Task: estimate the GGA-PBEsol result for Ca3In2As4 in No. 12 (remark: doubtful).
Answer: hole mass (harmonic mean over directions) 0.209 m_e

Q: What does HSE give for the (1 0 0) GaB4As5 surface in No. 44 (film thickness 6.9 Å)?
A: The electron affinity is 4.49 eV.

Q: What does r²SCAN give for TiAuZn2 in No. 225?
A: The density of states within about 0.2 eV of the Fermi level is 0.719 states/eV per atom and the mean Fermi velocity is 2.880 10⁵ m/s.

Task: estimate the r²SCAN result for the (1 0 0) La5NiTe2 surface in No. 55 (film thickness 8.1 Å).
Answer: work function 2.76 eV

Task: estimate the MACE-MPA-0 (machine-learned potential) result for Ti2NbB4 in No. 71.
Answer: bulk modulus 258 GPa

Q: What does WC give for a film, in (110) orientation, of TiRu (slab thickness of about 9 Å)?
A: The theoretical band gap is 0.00 eV.

Task: estimate the r2SCAN+D3(BJ)-ATM result for CaPt2In in No. 194.
Answer: density of states within about 0.4 eV of the Fermi level 0.382 states/eV per atom

Q: What does SevenNet-0 (machine-learned potential) give for ZrTiO4 in No. 13?
A: The volume is 11.0 Å³/atom.

Q: What does r²SCAN give for Na2Li4W3O12 in No. 2?
A: The volume is 15.0 Å³/atom.

Task: estimate the r²SCAN result for Co substituting for Cr in MgMnCr4Se8 in I-4m2 (1 in 8).
Answer: lattice constant a 7.523 Å, lattice constant c 10.63 Å, mean distance from the doped site to its 6 nearest neighbours 2.447 Å and change in volume per atom -1.463 %

Q: What does LDA give for Ca3Mg2Ag in No. 12?
A: The density of states within about 0.4 eV of the Fermi level is 0.762 states/eV per atom.

Q: What does HSE give for Y2CoS in No. 11?
A: The theoretical band gap is 0.00 eV.